Calculated properties

Q: What does DFT (r2SCAN) give for the (010) monoclinic calcium metaniobate surface in C2/m (terminated by CaNb2O6 over CaNb2O6)?
A: The outer atoms move out from slab middle (Ca) is -0.23 Å and the outer atoms move out from slab middle (Nb) is -0.09 Å.